With the study of a defect in HSE06 (with r2SCAN's lattice and size correction), we obtain for the point defect H_i in Be2 O5 Tm2 (P-1, triclinic) (remark: 4f levels left out) a donor ionisation energy E_C − E_D calculated with HSE06 of 1.85 eV, a HSE06 defect acceptor level above the VBM of 3.83 eV, a min(E_T − E_V, E_C − E_T) for the deepest defect level in HSE06 of 1.85 eV and a HSE06 defect formation energy of interstitial hydrogen in the +1 charge state (Fermi level at the VBM, H2 gas reservoir) of -2.55 eV.

Calculations on Sc12Co2Ru2IrSn (Immm) with r²SCAN yield a ρ_calc of 5.38 g/cm3, a formation energy with respect to competing phases of 24 meV per atom, an E_coh of 4.97 eV atom⁻¹ and a DOS(E_F) of 0.68 per eV per atom.